Simulation summary

RbPN2 in #166 by DFT-PBE -> formation enthalpy 0.3 eV per atom